Calculated properties

crystal & symmetry & system & method & remark & binding energy (positive if they attract) [eV] \\
\hline
cubic molybdenum & Im-3m & Al_Mo–Cl_Mo defect pair, 108-site supercell, 2.85 Å apart, on lattice sites 3.15 Å apart, sharing 4 host neighbours & RPBE on rescaled r2SCAN geometries & the same calculation in r2SCAN missed its lab check on indium's pairs in Cu and Ag; may not be converged with the k-mesh & -0.029 \\